Relaxed structures from a DFT study of an O vacancy near the interface of HfO2 on GaAs(110)

They can include metastable forms and reference structures, such as a clean host or a free molecule. Learned potentials proposed many of the starting structures, and made any amorphous part.

A periodic cell (As96Ga96H8Hf78O155, charge +2), relaxed in HSE06:
433
Lattice="11.3358 12.0234 0 -11.3358 12.0234 0 -0.0142 0.5917 27.5038" pbc="T T T"
As -4.293 12.135 0.001
Ga -3.128 14.28 0.146
Ga 8.208 14.302 0.118
As -10.074 12.129 0.315
As 1.247 12.134 0.296
As -4.43 16.394 0.302
As 6.893 16.403 0.276
As 1.331 4.041 0.44
Ga -8.49 14.075 0.441
Ga 2.834 14.068 0.431
As 1.32 16.064 0.431
Ga -2.639 10.378 0.476
Ga 8.685 10.393 0.499
Ga -2.831 6.166 0.623
As -3.997 8.321 0.648
Ga -8.659 10.161 0.599
Ga 2.667 10.166 0.57
As 1.289 8.09 0.713
As 7.338 8.327 0.659
Ga -2.84 18.193 0.661
As 1.316 20.103 0.742
Ga 2.625 6.036 0.807
Ga 2.64 18.039 0.804
As -1.522 2.179 2.191
Ga -5.485 12.211 2.207
Ga 5.844 12.215 2.201
As -1.519 14.198 2.201
Ga 0.016 0.231 2.409
As -7.015 10.244 2.39
As 4.309 10.248 2.374
Ga 0.021 12.249 2.402
As -7.035 14.141 2.423
As 4.295 14.145 2.413
Ga -5.682 16.198 2.425
Ga 5.661 16.196 2.413
Ga -0.028 4.088 2.465
As 4.319 6.213 2.507
Ga -5.628 8.239 2.508
Ga 5.697 8.245 2.511
Ga -0.031 16.111 2.468
As 4.326 18.231 2.509
As -1.383 6.14 2.556
As -1.377 10.252 2.551
As -1.382 18.164 2.579
As -1.376 22.276 2.562
Ga -0.086 8.203 2.702
Ga -0.085 20.225 2.718
As 7.078 12.196 4.349
Ga -2.821 14.182 4.312
Ga 8.515 14.181 4.304
As 1.462 4.155 4.413
Ga -8.467 10.243 4.413
Ga 2.867 10.242 4.405
As -9.905 12.238 4.429
As -4.253 12.195 4.353
As 1.432 12.238 4.426
Ga -8.421 14.185 4.448
Ga 2.919 14.184 4.446
As -4.258 16.173 4.425
As 1.467 16.178 4.408
As 7.081 16.172 4.418
Ga -2.86 6.154 4.506
Ga 2.855 6.186 4.492
As -4.226 8.196 4.5
As 7.102 8.198 4.503
Ga -2.836 10.222 4.507
Ga 8.493 10.222 4.511
Ga -2.868 18.18 4.518
Ga 2.859 18.21 4.492
As 1.47 8.21 4.553
As 1.474 20.235 4.561
As -1.41 2.18 6.338
As -1.406 14.205 6.341
Ga 0.026 4.172 6.404
As -7.078 10.208 6.435
As 4.253 10.207 6.432
Ga -5.646 12.196 6.373
Ga 5.688 12.195 6.371
Ga -5.656 16.189 6.448
Ga 0.028 16.197 6.396
Ga 5.686 16.191 6.446
Ga 0.015 0.186 6.452
As -1.397 6.178 6.467
As 4.277 6.179 6.489
Ga -5.66 8.203 6.48
Ga 0.017 8.19 6.529
Ga 5.667 8.201 6.482
As -1.387 10.199 6.487
Ga 0.021 12.211 6.451
As -7.064 14.189 6.474
As 4.276 14.191 6.475
As -1.398 18.201 6.47
As 4.283 18.205 6.488
Ga 0.014 20.214 6.529
As -1.392 22.221 6.488
As 1.455 4.183 8.393
Ga -8.501 10.21 8.445
Ga 2.835 10.207 8.448
As -4.217 12.183 8.364
As 7.114 12.182 8.364
Ga -2.82 14.203 8.355
Ga 8.512 14.203 8.352
As 1.463 16.209 8.378
Ga -2.823 6.184 8.464
Ga 2.864 6.183 8.5
As -4.235 8.202 8.476
As 1.45 8.178 8.512
As 7.091 8.197 8.477
Ga -2.788 10.186 8.5
Ga 8.535 10.182 8.493
As -9.931 12.199 8.487
As 1.412 12.202 8.487
Ga -8.496 14.183 8.466
Ga 2.847 14.184 8.472
As -4.248 16.198 8.452
As 7.092 16.203 8.453
Ga -2.83 18.204 8.46
Ga 2.871 18.21 8.499
As 1.452 20.203 8.505
As -1.363 2.204 10.333
Ga -5.66 12.187 10.334
Ga 5.67 12.183 10.336
As -1.355 14.224 10.334
Ga 0.062 4.196 10.382
Ga -5.714 16.192 10.435
Ga 0.07 16.215 10.36
Ga 5.631 16.197 10.441
As -1.402 18.187 10.449
As -1.401 6.173 10.461
As 4.254 6.199 10.531
Ga 0.064 8.137 10.533
Ga -5.681 8.231 10.457
Ga 5.64 8.224 10.456
As -7.131 10.215 10.468
As -1.326 10.155 10.505
As 4.199 10.212 10.474
Ga 0.029 12.206 10.538
As -7.102 14.171 10.477
As 4.245 14.174 10.485
As 4.266 18.231 10.528
Ga 0.049 20.158 10.508
As -1.343 22.174 10.497
Ga 0.009 24.225 10.53
As -4.035 12.17 12.188
As 7.281 12.18 12.193
Ga -2.84 14.297 12.246
Ga 8.489 14.298 12.245
As 1.543 16.176 12.321
Ga -2.961 18.227 12.339
As 1.513 4.164 12.359
Ga -2.949 6.205 12.363
As -4.313 16.206 12.432
As 7.024 16.214 12.445
As -4.305 8.225 12.463
As 7.009 8.214 12.466
Ga -2.754 10.106 12.482
Ga 8.546 10.106 12.461
Ga -8.593 10.209 12.483
Ga 2.752 10.208 12.506
As 1.465 20.132 12.541
As 1.461 8.113 12.581
As -9.982 12.217 12.626
As 1.379 12.228 12.635
Ga -8.442 14.141 12.562
Ga 2.935 14.138 12.591
Ga 2.965 6.134 12.657
Ga 2.978 18.154 12.653
Ga -5.645 12.071 13.896
Ga 5.723 12.074 13.953
Ga 0.006 16.504 14.13
As -1.341 2.329 14.204
Ga -0.017 4.48 14.187
As -1.311 14.354 14.2
As -1.669 6.236 14.421
Ga -0.154 8.188 14.423
As -7.184 10.223 14.411
As 4.17 10.235 14.431
As -1.661 18.243 14.383
Ga -0.153 20.212 14.356
Ga 5.62 8.225 14.515
Ga -5.676 8.252 14.515
As -6.978 14.05 14.515
Ga -5.663 16.157 14.503
Ga 5.702 16.17 14.538
Ga -0.188 12.226 14.605
Ga 11.133 12.238 14.605
As 4.379 14.06 14.58
As -1.56 22.223 14.644
As -1.532 10.2 14.672
As 4.279 6.153 14.769
As 4.308 18.211 14.764
H -2.354 14.407 15.299
H 8.953 14.379 15.303
O 1.179 17.065 15.402
O 1.092 5.02 15.527
O 6.567 11.644 15.613
O -4.88 11.685 15.61
H -4.74 8.493 15.747
H 6.547 8.454 15.752
O -4.333 16.106 15.944
O 7.031 16.134 15.978
O 0.394 8.018 16.329
O 0.394 20.025 16.27
O 0.129 0.746 16.48
O 0.099 12.768 16.504
Hf 4.423 11.937 16.638
Hf -6.921 11.975 16.561
Hf -3.004 5.585 16.739
Hf -3.055 17.589 16.67
Hf 1.605 18.297 16.76
Hf 1.526 6.268 16.87
O -2.838 19.826 17.071
Hf -1.289 20.902 17.128
O -2.672 7.951 17.214
Hf -1.106 9.121 17.298
O -2.276 15.836 17.295
O -2.293 3.769 17.351
O -4.791 6.315 17.414
Hf 7.33 11.542 17.38
Hf -4.101 11.613 17.39
O -8.169 13.363 17.393
O -4.831 18.26 17.441
O 2.763 10.792 17.487
O -8.627 10.862 17.49
O -5.455 13.226 17.468
O 3.134 13.241 17.485
O 5.947 13.152 17.477
O 3.214 7.514 17.617
Hf -0.927 14.352 17.586
Hf -4.408 14.896 17.642
Hf 6.93 14.868 17.636
Hf -0.977 2.279 17.702
O -2.791 13.336 17.708
O 8.58 13.257 17.733
O 2.93 16.974 17.671
O 3.227 19.569 17.652
O 2.87 4.95 17.761
O -5.997 10.536 17.767
O 5.411 10.493 17.779
O -2.348 10.694 17.825
O 9.247 10.593 17.92
O -6.239 15.822 17.862
O 5.125 15.795 17.874
Hf 4.611 5.969 18.007
Hf -9.877 12.444 17.962
O 0.278 17.59 17.99
Hf 4.647 18.017 17.987
Hf 1.33 12.237 18.052
O 1.09 2.494 18.223
O 0.242 5.593 18.178
O 1.099 14.523 18.181
Hf -8.085 15.121 18.442
Hf 3.217 15.085 18.369
Hf 3.702 9.309 18.459
Hf -7.655 9.363 18.473
O -2.603 5.989 18.719
O 0.089 10.512 18.669
O -2.603 17.988 18.684
Hf -3.914 7.597 18.895
Hf -3.979 19.529 18.932
O -0.738 20.041 18.935
O -0.701 8.061 19.057
O 10.918 12.7 19.069
O -0.512 13.04 19.125
O 5.247 7.719 19.229
O -6.056 7.795 19.205
O -4.087 11.805 19.486
O 7.276 11.758 19.465
Hf -2.006 11.778 19.585
Hf -0.806 17.858 19.555
O -0.95 3.22 19.675
Hf -0.804 6.127 19.693
Hf 9.298 11.701 19.728
O 7.174 15.213 19.678
O -4.163 15.278 19.673
O -0.899 15.579 19.666
O 7.615 9.254 19.758
O 2.154 9.103 19.856
O -3.669 9.289 19.872
O 2.007 21.244 19.863
O 1.942 12.744 19.983
O -9.326 12.767 19.965
O 4.328 14.215 20.04
O 2.24 15.852 20.021
O -6.432 17.253 19.988
O 4.93 17.3 19.956
O 2.251 3.761 20.098
O -6.96 14.2 20.07
O -7.147 10.337 20.221
O 4.213 10.345 20.204
Hf 0.179 9.27 20.371
Hf 0.732 14.485 20.414
Hf 0.752 2.397 20.491
Hf 6.258 10.451 20.618
Hf 0.164 20.783 20.556
Hf -5.055 10.489 20.651
O -4.087 6.836 20.806
O -4.1 18.839 20.834
Hf -2.548 3.389 20.946
Hf 5.527 15.526 20.941
O 0.63 18.585 20.927
O -1.104 22.401 20.936
O 8.966 13.239 21.047
O -2.401 13.32 20.969
Hf -5.78 15.506 20.995
Hf -2.547 15.453 20.953
O 0.683 6.394 21.089
O -1.221 10.672 21.082
O -1.919 5.272 21.186
Hf 3.496 12.659 21.24
O -1.92 17.346 21.223
Hf 5.261 18.87 21.235
Hf 5.242 6.775 21.295
Hf -7.826 12.661 21.279
O 3.273 19.143 21.385
O 3.284 7.083 21.465
Hf 2.262 17.247 21.537
Hf 2.263 5.174 21.594
O -1.266 8.071 21.641
O -5.912 12.11 21.616
O 5.438 12.111 21.558
Hf 3.128 9.179 21.736
Hf -8.227 9.204 21.774
O -1.369 19.962 21.823
O 5.297 8.819 21.875
O -6.069 8.855 21.888
O 0.168 1.287 22.127
O 0.885 3.697 22.14
O 0.161 13.367 22.062
O 0.881 15.79 22.081
O -4.094 16.376 22.135
O 7.218 16.375 22.111
O 1.141 8.959 22.222
O 4.07 16.351 22.204
O -3.814 10.85 22.339
O 7.586 10.856 22.261
O -7.198 16.348 22.268
O 1.159 20.848 22.354
O 3.069 11.089 22.537
Hf -3.171 6.264 22.565
O -8.291 11.093 22.571
O -8.449 13.939 22.601
O 2.868 13.941 22.56
Hf -3.137 18.321 22.6
Hf -2.134 9.59 22.726
O -5.403 14.355 22.723
O 5.901 14.369 22.674
Hf -2.133 21.611 22.773
O -2.024 3.024 22.881
Hf -1.657 12.933 22.859
O -2.006 15.03 22.864
Hf 9.675 12.973 22.97
Hf 0.209 7.273 23.063
O -5.472 6.532 23.157
O -5.442 18.549 23.202
Hf 0.163 19.24 23.228
O -3.586 8.271 23.312
O 1.783 5.908 23.404
Hf -5.069 12.287 23.409
Hf 6.247 12.294 23.358
O 1.763 17.935 23.372
O -3.596 20.332 23.364
O -1.353 6.073 23.589
Hf 0.933 14.483 23.725
O -1.359 18.026 23.672
Hf 0.967 2.435 23.782
O -1.304 11.156 23.786
O -1.278 23.178 23.781
Hf -5.516 8.666 23.908
Hf 5.787 8.654 23.925
O 3.53 8.876 23.946
Hf 4.206 15.09 23.927
O -7.804 8.883 23.957
O -3.412 13.171 24.032
O 7.882 13.184 24.047
Hf -7.097 15.089 23.987
Hf -3.721 15.22 24.031
Hf 7.577 15.238 24.024
O -1.081 8.614 24.164
O -5.785 10.619 24.309
O 5.563 10.625 24.257
O -1.1 20.629 24.257
O 4.587 12.989 24.428
O -3.542 5.347 24.468
Hf 3.413 11.387 24.539
O -6.74 12.985 24.477
O -3.521 17.358 24.509
Hf -7.896 11.375 24.574
O 1.724 12.445 24.647
O -0.609 13.482 24.592
O -0.599 1.459 24.671
O -9.596 12.432 24.687
O 4.02 5.053 24.818
O 2.42 15.253 24.821
O 3.995 17.086 24.754
O 2.436 3.238 24.858
O 0.184 4.244 24.902
O 0.184 16.261 24.906
O -5.402 15.569 25.027
O 5.893 15.577 24.998
O 0.88 7.301 25.164
Hf -5.504 17.716 25.233
Hf 5.8 17.724 25.196
O 0.872 19.281 25.23
Hf 2.039 5.272 25.313
O 0.955 9.887 25.328
Hf 2.035 17.274 25.305
Hf -1.524 5.109 25.358
Hf -0.023 11.684 25.394
Hf -1.525 17.096 25.448
O 0.956 21.881 25.364
Hf 0.006 23.691 25.438
O -5.648 7.639 25.548
O 5.678 7.635 25.574
Hf 2.543 8.561 25.684
Hf 2.558 20.574 25.702
O -2.536 3.402 25.771
O -2.52 15.384 25.805
Hf -0.608 8.589 26.079
Hf -0.612 20.612 26.168
O -7.909 10.316 26.328
O 3.421 10.338 26.3
O 3.102 6.79 26.424
O 3.126 18.793 26.42
O -1.601 6.795 26.55
O -1.327 10.445 26.586
O -1.598 18.813 26.607
O -1.317 22.477 26.621
H -7.443 14.631 26.788
H 3.879 14.65 26.777
H -4.914 8.867 26.959
H 6.43 8.866 26.964
As 7.029 12.739 27.5

A periodic cell (As96Ga96H8Hf78O155, charge +1, net moment 1 μB), relaxed in HSE06:
433
Lattice="11.3358 12.0234 0 -11.3358 12.0234 0 -0.0142 0.5917 27.5038" pbc="T T T"
As -4.289 12.137 0
As 7.047 12.141 -0.002
Ga -3.125 14.288 0.128
Ga 8.208 14.298 0.113
As -10.079 12.129 0.311
As 1.248 12.132 0.301
As -4.432 16.395 0.294
As 6.895 16.4 0.28
As 1.329 4.04 0.439
Ga -8.496 14.072 0.438
Ga 2.832 14.069 0.433
As 1.322 16.063 0.432
Ga -2.64 10.376 0.477
Ga 8.691 10.381 0.489
Ga -2.831 6.164 0.627
As -3.998 8.318 0.649
Ga -8.666 10.156 0.585
Ga 2.663 10.16 0.573
Ga -2.834 18.19 0.647
As 1.29 8.085 0.717
As 7.337 8.321 0.656
As 1.305 20.102 0.73
Ga 2.626 6.031 0.803
Ga 2.634 18.044 0.8
As -1.523 2.177 2.191
Ga -5.486 12.211 2.203
Ga 5.847 12.213 2.2
As -1.52 14.199 2.197
Ga 0.017 0.23 2.407
As -7.019 10.244 2.381
As 4.31 10.246 2.373
Ga 0.019 12.25 2.403
As -7.035 14.142 2.42
As 4.297 14.144 2.414
Ga -5.679 16.198 2.419
Ga 5.661 16.196 2.412
Ga -0.028 4.085 2.463
As 4.32 6.211 2.505
Ga -5.632 8.24 2.506
Ga 5.699 8.243 2.508
Ga -0.028 16.109 2.463
As 4.323 18.232 2.506
As -1.383 6.138 2.56
As -1.377 10.251 2.553
As -1.382 18.163 2.572
As -1.376 22.274 2.559
Ga -0.085 8.201 2.704
Ga -0.083 20.224 2.709
As 7.079 12.196 4.349
Ga -2.819 14.182 4.308
Ga 8.516 14.181 4.304
As 1.464 4.155 4.411
Ga -8.465 10.243 4.407
Ga 2.869 10.242 4.405
As -9.904 12.238 4.428
As -4.254 12.195 4.352
As 1.433 12.238 4.427
Ga -8.418 14.185 4.447
Ga 2.92 14.184 4.445
As -4.257 16.173 4.423
As 1.467 16.178 4.408
As 7.08 16.172 4.419
Ga -2.861 6.154 4.506
Ga 2.857 6.186 4.49
As -4.227 8.197 4.499
As 7.105 8.198 4.5
Ga -2.837 10.222 4.508
Ga 8.496 10.222 4.509
Ga -2.865 18.179 4.513
Ga 2.859 18.21 4.49
As 1.471 8.211 4.554
As 1.473 20.235 4.557
As -1.408 2.182 6.338
As -1.406 14.206 6.34
Ga 0.029 4.173 6.401
As -7.079 10.209 6.432
As 4.255 10.209 6.432
Ga -5.645 12.197 6.373
Ga 5.69 12.196 6.372
Ga -5.653 16.191 6.448
Ga 0.03 16.198 6.398
Ga 5.686 16.192 6.447
Ga 0.019 0.188 6.453
As -1.397 6.179 6.467
As 4.279 6.182 6.488
Ga -5.66 8.204 6.48
Ga 0.019 8.191 6.53
Ga 5.671 8.203 6.481
As -1.387 10.2 6.488
Ga 0.022 12.212 6.453
As -7.062 14.19 6.475
As 4.276 14.191 6.475
As -1.397 18.203 6.468
As 4.283 18.206 6.487
Ga 0.017 20.216 6.53
As -1.39 22.223 6.488
As 1.459 4.186 8.388
Ga -8.499 10.212 8.446
Ga 2.837 10.21 8.449
As -4.217 12.184 8.365
As 7.116 12.184 8.365
Ga -2.819 14.205 8.355
Ga 8.515 14.205 8.354
As 1.463 16.211 8.382
Ga -2.823 6.186 8.464
Ga 2.868 6.187 8.5
As -4.236 8.204 8.475
As 1.45 8.182 8.513
As 7.096 8.201 8.476
Ga -2.788 10.188 8.502
Ga 8.542 10.186 8.499
As -9.928 12.202 8.489
As 1.412 12.203 8.49
Ga -8.492 14.185 8.47
Ga 2.848 14.186 8.474
As -4.245 16.201 8.453
As 7.093 16.204 8.453
Ga -2.826 18.208 8.462
Ga 2.871 18.212 8.499
As 1.451 20.206 8.509
As -1.359 2.206 10.333
Ga -5.659 12.188 10.338
Ga 5.675 12.187 10.34
As -1.354 14.227 10.334
Ga 0.065 4.199 10.375
Ga -5.71 16.196 10.439
Ga 0.07 16.22 10.366
Ga 5.631 16.2 10.442
As -1.4 6.174 10.458
As 4.26 6.205 10.529
Ga 0.062 8.141 10.533
Ga -5.682 8.234 10.457
Ga 5.646 8.231 10.457
As -7.132 10.217 10.47
As -1.33 10.159 10.509
As 4.201 10.217 10.474
Ga 0.028 12.208 10.544
As -7.098 14.175 10.48
As 4.244 14.177 10.486
As -1.401 18.193 10.452
As 4.265 18.233 10.527
Ga 0.054 20.163 10.522
As -1.339 22.18 10.505
Ga 0.017 24.229 10.539
As -4.04 12.178 12.194
As 7.286 12.183 12.198
Ga -2.838 14.302 12.247
Ga 8.493 14.303 12.247
As 1.522 4.168 12.346
As 1.537 16.186 12.329
Ga -2.955 18.232 12.348
Ga -2.948 6.21 12.361
As -4.31 16.212 12.436
As 7.026 16.218 12.443
As -4.305 8.228 12.461
As 7.02 8.223 12.462
Ga -2.756 10.113 12.492
Ga 8.562 10.114 12.483
Ga -8.595 10.209 12.491
Ga 2.749 10.21 12.505
As 1.461 8.116 12.577
As -9.976 12.224 12.635
As 1.373 12.23 12.642
Ga -8.433 14.147 12.573
Ga 2.924 14.145 12.59
As 1.46 20.136 12.559
Ga 2.971 6.14 12.656
Ga 2.976 18.162 12.654
Ga -5.645 12.088 13.911
Ga 5.709 12.088 13.945
Ga 0 16.512 14.143
As -1.329 2.336 14.199
Ga -0.009 4.489 14.17
As -1.315 14.359 14.199
As -1.664 6.239 14.414
Ga -0.153 8.193 14.422
As -7.174 10.23 14.408
As 4.171 10.236 14.423
As -1.663 18.252 14.394
Ga -0.158 20.215 14.39
Ga -5.68 8.25 14.513
Ga 5.639 8.237 14.514
As -6.978 14.067 14.535
Ga -5.652 16.172 14.518
Ga 5.698 16.179 14.535
Ga -0.198 12.232 14.62
Ga 11.129 12.236 14.617
As 4.368 14.071 14.572
As -1.533 10.199 14.678
As -1.549 22.22 14.666
As 4.29 6.17 14.763
As 4.302 18.21 14.761
H -2.359 14.415 15.296
H 8.966 14.401 15.299
O 1.159 17.067 15.429
O 1.126 5.038 15.482
O -4.87 11.689 15.607
O 6.531 11.668 15.61
H -4.732 8.479 15.737
H 6.583 8.458 15.742
O -4.327 16.135 15.957
O 7.023 16.148 15.972
O 0.398 8.023 16.323
O 0.39 20.029 16.298
O 0.107 0.755 16.492
O 0.09 12.769 16.511
Hf 4.398 11.945 16.629
Hf -6.934 11.962 16.584
Hf -3.009 5.606 16.736
Hf -3.034 17.618 16.705
Hf 1.548 6.269 16.846
Hf 1.583 18.29 16.799
O -2.753 19.869 17.145
O -2.673 7.925 17.214
Hf -1.202 20.992 17.236
O -2.288 3.8 17.331
Hf -1.103 9.099 17.315
O -2.279 15.84 17.301
O -4.799 6.315 17.426
Hf -4.102 11.617 17.39
Hf 7.281 11.582 17.388
O -8.205 13.315 17.42
O -4.819 18.304 17.437
O -8.6 10.835 17.481
O 2.75 10.785 17.485
O -5.463 13.229 17.47
O 3.107 13.239 17.477
O 5.904 13.19 17.474
O 3.227 7.512 17.624
Hf -0.937 14.361 17.62
Hf -4.408 14.899 17.637
Hf 6.926 14.887 17.633
O 3.231 19.551 17.642
Hf -0.969 2.312 17.682
O 2.882 4.947 17.74
O -2.795 13.339 17.708
O 8.551 13.309 17.723
O 2.912 16.966 17.692
O -5.976 10.532 17.77
O 5.391 10.511 17.777
O -2.354 10.679 17.821
O 9.114 10.651 17.871
O -6.239 15.825 17.864
O 5.108 15.808 17.87
Hf 4.625 5.967 18.011
Hf -9.931 12.365 17.993
O 0.264 17.586 18.038
Hf 4.641 18.001 17.999
O 0.243 5.573 18.115
Hf 1.314 12.227 18.057
O 1.088 2.484 18.218
O 1.09 14.513 18.196
Hf -8.103 15.101 18.419
Hf 3.211 15.074 18.38
Hf -7.65 9.344 18.473
Hf 3.701 9.314 18.467
O -2.611 5.977 18.729
O 0.073 10.473 18.671
O -2.618 17.977 18.716
Hf -3.916 7.589 18.911
Hf -3.949 19.56 18.936
O -0.751 19.986 19.013
O -0.704 8.005 19.06
O 10.869 12.829 19.095
O -0.514 13.008 19.13
O 5.261 7.739 19.234
O -6.06 7.782 19.218
O -4.083 11.804 19.489
O 7.256 11.785 19.483
Hf -2.008 11.749 19.591
Hf -0.798 17.927 19.61
O -0.937 3.344 19.673
Hf -0.796 6.039 19.665
Hf 9.299 11.717 19.677
O 7.164 15.236 19.673
O -4.173 15.266 19.671
O -0.911 15.539 19.672
O 7.64 9.272 19.812
O 2.151 9.098 19.861
O -3.666 9.287 19.875
O 2.081 21.181 19.863
O -9.359 12.747 19.973
O 1.938 12.731 19.986
O 4.332 14.199 20.045
O 2.244 15.821 20.037
O -6.429 17.26 19.989
O 4.92 17.286 19.97
O 2.245 3.764 20.078
O -6.979 14.194 20.06
O -7.138 10.358 20.216
O 4.209 10.356 20.212
Hf 0.168 9.223 20.373
Hf 0.723 14.47 20.425
Hf 0.733 2.408 20.466
Hf 0.139 21.009 20.475
Hf -5.058 10.49 20.649
Hf 6.263 10.47 20.639
O -4.089 6.833 20.816
O -4.098 18.848 20.835
Hf -2.556 3.401 20.941
Hf -2.553 15.443 20.941
O -2.399 13.305 20.973
O 8.951 13.268 21.018
Hf -5.795 15.499 20.986
Hf 5.523 15.511 20.956
O 0.652 18.508 21
O -1.17 22.531 21.037
O 0.673 6.391 21.07
O -1.218 10.644 21.083
O -1.927 5.286 21.206
Hf 3.49 12.645 21.245
O -1.929 17.335 21.232
Hf 5.258 18.856 21.244
Hf 5.246 6.793 21.28
Hf -7.835 12.645 21.263
O 3.281 19.124 21.419
O 3.283 7.08 21.46
Hf 2.256 17.229 21.545
Hf 2.261 5.173 21.583
O -5.912 12.115 21.614
O 5.426 12.114 21.589
O -1.276 8.067 21.664
Hf 3.122 9.177 21.74
O -1.331 20.031 21.75
Hf -8.225 9.19 21.751
O -6.062 8.848 21.882
O 5.288 8.827 21.881
O 0.162 1.29 22.109
O 0.89 3.697 22.13
O 0.16 13.345 22.075
O 0.886 15.76 22.097
O -4.109 16.371 22.129
O 7.215 16.372 22.115
O 1.138 8.944 22.227
O 4.086 16.331 22.224
O -3.814 10.853 22.341
O 7.548 10.857 22.308
O -7.216 16.327 22.261
O 1.141 20.91 22.289
Hf -3.17 6.268 22.573
O -8.286 11.082 22.565
O 3.06 11.081 22.552
O -8.448 13.918 22.599
O 2.876 13.922 22.578
Hf -3.156 18.305 22.596
Hf -2.139 9.589 22.735
O -5.407 14.352 22.721
O 5.912 14.361 22.695
Hf -2.144 21.613 22.773
O -2.026 3.015 22.873
Hf -1.663 12.933 22.865
Hf 9.67 12.959 22.93
O -2.016 15.026 22.86
Hf 0.2 7.266 23.063
Hf 0.18 19.258 23.13
O -5.469 6.527 23.167
O -5.456 18.544 23.194
O -3.592 8.274 23.323
O 1.776 5.905 23.395
Hf -5.075 12.283 23.407
Hf 6.248 12.288 23.384
O 1.766 17.929 23.374
O -3.6 20.313 23.357
O -1.355 6.07 23.604
O -1.359 18.066 23.648
Hf 0.94 14.466 23.734
Hf 0.961 2.425 23.765
O -1.308 11.156 23.793
O -1.303 23.182 23.803
Hf -5.527 8.663 23.908
Hf 5.789 8.655 23.923
O -7.808 8.866 23.95
O 3.527 8.861 23.948
Hf 4.21 15.084 23.944
O -3.421 13.17 24.039
O 7.891 13.18 24.048
Hf -7.106 15.078 23.979
Hf -3.732 15.215 24.023
Hf 7.58 15.229 24.018
O -1.084 8.612 24.174
O -1.088 20.63 24.217
O -5.794 10.616 24.305
O 5.546 10.619 24.283
O -3.538 5.339 24.474
Hf 3.412 11.386 24.549
O -6.745 12.982 24.482
O 4.584 12.987 24.456
O -3.526 17.354 24.496
O -0.607 1.459 24.646
Hf -7.909 11.377 24.563
O -0.615 13.48 24.602
O -9.608 12.435 24.678
O 1.719 12.443 24.659
O 2.428 3.232 24.85
O 4.01 5.049 24.807
O 2.419 15.254 24.829
O 3.996 17.082 24.768
O 0.181 4.242 24.902
O 0.179 16.263 24.899
O -5.411 15.568 25.023
O 5.9 15.575 25.007
O 0.878 7.295 25.166
Hf -5.516 17.713 25.217
Hf 5.803 17.721 25.194
O 0.88 19.298 25.189
Hf 2.031 5.265 25.302
O 0.952 9.883 25.334
Hf 2.029 17.281 25.294
Hf -1.526 5.103 25.367
Hf -0.029 11.681 25.397
Hf -1.526 17.11 25.412
O 0.956 21.893 25.352
Hf -0.013 23.695 25.423
O -5.651 7.636 25.552
O 5.68 7.631 25.57
Hf 2.541 8.553 25.68
Hf 2.553 20.57 25.685
O -2.534 3.393 25.779
O -2.522 15.396 25.797
Hf -0.609 8.585 26.082
Hf -0.604 20.605 26.124
O -7.916 10.317 26.319
O 3.415 10.329 26.307
O 3.101 6.783 26.423
O 3.115 18.795 26.421
O -1.601 6.791 26.559
O -1.329 10.44 26.593
O -1.597 18.813 26.588
O -1.321 22.463 26.612
H -7.447 14.633 26.788
H 3.879 14.643 26.781
H -4.913 8.859 26.959
H 6.426 8.86 26.963
